Simulation summary

According to r2SCAN ΔSCF on r2SCAN+rVV10 geometries, a surface Ir atom (bonded to O and 9 Ir, and to In of the adsorbate; 1.2 Å below the adsorbate-free surface's top heavy atom; one of 3 alike) beside reacted InMe3 (split into CH3In (on Ir) and 2 × CH3 (on Ir)) on Ir(111) surface with a 1/4 ML (2×2) oxygen overlayer in fcc hollow sites (coverage 0.98 per nm²) (remark: its lab check passed, but had no case like this; other products may be lower) has an Ir 4f7/2 binding energy (referenced to the Fermi level, calibrated to one measured line) of 60.65 eV, a ΔEB(Ir 4f7/2) relative to the substrate line of -0.16 eV, an initial-state contribution to the Ir 4f7/2 core-level shift relative to the substrate peak of -0.24 eV and a final-state (screening) contribution to the Ir 4f7/2 binding energy shift from the substrate line of 0.08 eV.